[r2SCAN molecular dynamics] rearranged form of fluorinated β-Ga2O3(010), with terminal F and bridging F, recoil ejection of O from the surface, 11.9 eV primary knock-on atom O, 3.01 Å deeper than the outermost atom, 4 O–Ga bonds to the slab, directed along the normal toward vacuum, 1.37 nm² cell, 0 K, one simulation: restoring force F acting on the recoiling O atom at 4.58 fs = 5.67 eV/Å, restoring force F acting on the recoiling O atom at 9.69 fs = 6.12 eV/Å, restoring force F acting on the recoiling O atom at 15.37 fs = 5.29 eV/Å, restoring force F acting on the recoiling O atom at 23.47 fs = 2.23 eV/Å, restoring force F acting on the recoiling O atom at 34 fs = 1.01 eV/Å, restoring force F acting on the recoiling O atom at 47.88 fs = 0.18 eV/Å